| formula | space group | case | experimental value | method | remark | result |
|---|---|---|---|---|---|---|
| Mg3Al2N4 | C2/c | +3% biaxial strain in the (100) plane, other dimensions held | - | SevenNet-0 (machine-learned potential) | - | ΔE vs. the undeformed cell 19.59 meV atom⁻¹; avg. in-plane stress (+ = tension) 8.641 GPa |
| MgMo4Al | C2/m | -1.2% biaxial strain in the (001) plane | - | r²SCAN | - | a 9.570 Å; lattice parameter b 3.217 Å; lattice parameter c 6.584 Å; density ρ 7.552 g/cm^3; average nearest-neighbour interatomic distance 2.667 Å; shortest Mg–neighbor distance in the first coordination shell 2.829 Å |
| AuCuSn8 | C222 | - | - | optB88-vdW | - | heat of formation -0.03 eV/atom |
| bcc Fe | - | - | shear modulus = 83 GPa (298 K), Young's modulus = 207 GPa (annealed), C11 = 237 GPa (α, bcc, single crystal, 298 K) | GGA-PBEsol | - | density of states at the Fermi level 0.941 states/eV per atom; mean Fermi speed 4.204 10⁵ m/s; spin polarization ratio near the Fermi energy 46.46 %; VRH shear modulus G 102.1 GPa; polycrystalline Young's modulus (Hill) 264.8 GPa; elastic stiffness constant C11 316.6 GPa |
| α-CuInSe2 | - | -0.75% biaxial strain in the (001) plane | - | SevenNet-0 (machine-learned potential) | - | ΔE vs. the undeformed cell 0.396 meV atom⁻¹; avg. in-plane stress (+ = tension) -0.340 GPa |
| PdCoSi | P-62m | - | - | GGA-PBEsol | - | volume 12.2 Å3/atom |
| Ti3VC2N2 | Cm | - | - | GFN1-xTB (tight binding) | - | compression modulus 248 GPa |
| Ta2Nb4C3N3 | P3m1 | - | - | GGA-PBE | - | heat of formation -0.85 eV/atom |
| SiSn | P3m1 | - | - | PET-MAD-S 1.6 (machine-learned potential) | - | heat of formation 0.13 eV/atom |
| NbWMo2S8 | Pmm2 | -3% uniaxial strain along [100] | - | PBE+D3(BJ) | doubtful | mean density of states in a window of roughly ±0.4 eV centred on E_F 0.234 states/eV per atom |
| K5RbS6 | Amm2 | -1.5% biaxial strain in the (100) plane | - | PBE+D3 | - | volume 30.6 Å3/atom |
| HfWO4 | Pmn21 | -1.2% biaxial strain in the (001) plane | - | LDA | - | mean density of states in a window of roughly ±0.4 eV centred on E_F 0.330 states/eV per atom |